Simulation summary

rev-vdW-DF2//r2SCAN+rVV10 predicts that trimethylsiloxy-functionalized α-cristobalite SiO2(101) (2.4 OSiMe3 and 2.4 OH per nm²) with adsorbed HI (intact molecule, surface coverage 0.61 nm^-2) (remark: not checked against measurements; one of several forms of this termination) has an adsorption energy, negative when adsorption is favourable of -0.31 eV.